First-principles data

Task: estimate the r²SCAN result for the Cu2HgSe2SiTe2 (100) surface in C2 (remark: may be polar).
Answer: γ_surf 0.58 J/m²

Task: estimate the r²SCAN result for the CaLaMnNbO6 (10-1) surface in Pc.
Answer: γ_surf 1.20 J/m²

Q: What does r²SCAN give for Mg2Ag5Ga3 intermetallic in P4/mmm?
A: The density ρ is 7.62 g/cm^3, the energy above the convex hull of competing phases is 58 meV/atom, the atomisation energy per atom is 2.67 eV atom⁻¹ and the density of states at the Fermi level is 0.26 per eV per atom.

Q: What does r²SCAN give for a neutral Cu vacancy in CuP2 in P21/c (Cu-rich)?
A: The defect formation energy is 0.88 eV.